First-principles data

When La4Rh4InGa in C2/m is calculated with SevenNet-l3i5 (machine-learned potential), the V/N is 23.1 A^3/atom.